| formula | case | theory | remark | electromechanical coupling coefficient k_t² [%] |
|---|---|---|---|---|
| wz-GaN with a cation-site In concentration of 16.7% | film orientation (0001), +1% biaxial strain, Ga40In8N48 simulation cell, one quasi-random structure | r2SCAN+rVV10 | not checked against measurements | 2.9 |
| wurtzite GaN with Y on 33.3% of the cation sites | (0001) film at -3% biaxial strain, one quasi-random Ga32Y16N48 cell | r2SCAN+rVV10 | not checked against measurements | 3.1 |